r2SCAN+SOC gives the neutral V_Ge defect in Ti6GeSi2 [P31m] (54-atom simulation cell, with respect to the elemental phases) a defect formation energy of 2.78 eV.
DFT-PBEsol predicts that a neutral C interstitial in TiNbZn2 [P4/mmm] (32-atom cell, from the pure elements) has a defect formation energy of -0.11 eV.
PET-OMat-S (machine-learned potential) predicts that a neutral Al vacancy (site 2 of 4) in GaAl7P8 [P-42m] (64-atom cell, from the pure elements) has a defect formation energy of 5.03 eV.
SevenNet-l3i5 (machine-learned potential) gives the neutral V_La defect in LaYCN2O2 [P3m1] (28-atom simulation cell, with respect to the elemental phases) a defect formation energy of 11.66 eV.